Calculated properties

compound & symmetry & system & theory & remark & result & observed \\
\hline
orthorhombic silicon diselenide & - & -1.5% biaxial strain in the (001) plane & LDA & doubtful: it relaxed to a cell whose proportions differ from the given one's by over 8% & computed energy gap 1.3 eV & unstrained SiSe2 (phase not stated): band gap = 2.4 eV \\
As$_{2}$Cs$_{4}$CuHg & C2/m & - & WC & doubtful: it includes the strain energy of another functional's geometry & enthalpy of formation -0.4 eV atom⁻¹ & - \\
SnCl2F & I4/mmm & - & PBEsol+D3(BJ) & - & computed energy gap 1.4 eV & - \\
PbZnTe2 & C2/m & - & PBEsol & - & enthalpy of formation -0.2 eV atom⁻¹ & - \\
TiSnPtS6 & P3m1 & -0.8% biaxial strain in the (0001) plane & r²SCAN+rVV10 & - & out-of-plane strain normal to (0001) 0.735 % & - \\
Bi$_{2}$MgO$_{6}$ & P$\bar{3}$1m & - & LAK & - & enthalpy of formation -1.3 eV atom⁻¹ & - \\
Hg$_{2}$PbSeTe$_{2}$ & Cm & - & PBEsol & - & orientationally averaged effective hole mass (harmonic average) 0.585 m0 & - \\
Bi$_{2}$Sb$_{2}$Sc$_{2}$Se$_{9}$ & Cm & - & r²SCAN+D3(BJ) & - & average distance from the Se site to the atoms in its nearest-neighbour shell 2.867 Å & - \\
ordered GaSe$_{0.75}$S$_{0.25}$ & Cm & +2.25% shear strain between [010] and [100] & rev-vdW-DF2 & - & orientationally averaged effective hole mass (harmonic average) 0.246 m0; strain energy 0.363 meV per atom; τ 0.258 GPa & - \\
UGa & P-6m2 & - & LDA & doubtful & magnetic moment 0.0 μB/atom & - \\
D019 Ti3Sn & P63/mmc & - & PBEsol & - & electronic DOS in a window of about ±0.2 eV centered on the Fermi energy 1.078 states/eV per atom & - \\
cubic scandium dodecaboride & - & at 6 GPa & AM05 & - & electronic DOS in a window of about ±0.4 eV centered on the Fermi energy 0.079 states/eV per atom & - \\
PbS$_{2}$Se$_{2}$Zn$_{3}$ & Pmm2 & - & r²SCAN+rVV10 & doubtful: it includes the strain energy of another functional's geometry & enthalpy of formation -0.7 eV atom⁻¹ & - \\
AgAl$_{2}$Au$_{6}$ & Fmmm & - & MS-B86bl & - & computed energy gap 0.0 eV & - \\
GaPt$_{2}$RhSc$_{4}$ & R$\bar{3}$m & - & r2SCAN & - & electronic DOS in a window of about ±0.2 eV centered on the Fermi energy 0.497 states/eV per atom & - \\
GaB4As3P2 & R3m & - & PET-OMat-S (machine-learned potential) & without LO-TO splitting & highest phonon wavenumber at q = 0 (without LO–TO splitting) 759 cm^-1 & - \\
HgSe2 & Fm-3m & - & HSE06 & - & electronic DOS in a window of about ±0.2 eV centered on the Fermi energy 0.661 states/eV per atom; ⟨v$_{F}$⟩ 7.904 10⁵ m/s & - \\
AsS$_{3}$Sb$_{3}$ & P2$_{1}$/m & - & PBEsol & - & average distance from the Sb site to the atoms in its nearest-neighbour shell 2.872 Å & - \\
Mg2C3 & Pnnm & -2% biaxial strain in the (001) plane & HSE06 & - & volume 12 Å³/atom & - \\
Cl$_{6}$CuRb$_{2}$V & P$\bar{3}$m1 & - & MACE-MPA-0 (machine-learned potential) & - & lowest zone-center optical phonon frequency (negative if imaginary) 16.21 cm^-1 & - \\
AlCoMn$_{2}$ & F$\bar{4}$3m & +0.75% biaxial strain in the (110) plane & N12 & doubtful & volume 11 Å³/atom & - \\
BaBiBrCa & R$\bar{3}$m & -1.5% uniaxial strain along [1-100] & LDA (VWN) & - & computed energy gap 1.7 eV & - \\
Ag$_{2}$CuNiO$_{4}$ & P2/m & - & PBEsol & - & electronic DOS in a window of about ±0.2 eV centered on the Fermi energy 0.552 states/eV per atom; DOS spin polarization near E$_{F}$ -19.89 %; maximum atom-resolved spin moment 0.479 μB & - \\
C$_{2}$I$_{4}$O$_{2}$Pt$_{2}$ & C2/c & - & r²SCAN+D3(BJ) & - & computed E$_{g}$^dir 1.902 eV & - \\